Simulation summary

Task: estimate the HSE06+D3 result for the lead iodide PbI₂ (P3̄m1, #164).
Answer: calculated Eg 2.8 eV
Experiment gives it a band gap of 2.32 eV (hexagonal, 298 K).

Task: estimate the r2SCAN+rVV10 result for TlSbSe₂ (C2/m, #12).
Answer: formation energy from the elements -0.4 eV atom⁻¹